DFT results

an O vacancy with added 2 H near the interface of amorphous Al2O3 on amorphous In3GaZn2O8, 0.4 Å into the amorphous Al2O3 from interface 1 | DFT-HSE06 (remark: one site in one model; a metastable level; the passivant doesn't stay bonded at the defect; this method missed its lab check) | (+3/+2) charge transition level above the VBM of amorphous In3GaZn2O8: 0.61 eV
Al_In defect near the interface between amorphous HfO2 and the amorphous In3GaZn2O8 beneath it, at a depth of 3.3 Å in amorphous In3GaZn2O8 from interface 1 | TASK (remark: one site in one model; one charge is only metastable; the glass itself may hold the carrier; includes a wider rearrangement of the stack; the same calculation in HSE06 missed its lab check) | (+2/+1) charge transition level above the VBM of amorphous In3GaZn2O8: -0.02 eV | (+2/0) charge transition level above the VBM of amorphous In3GaZn2O8: -0.43 eV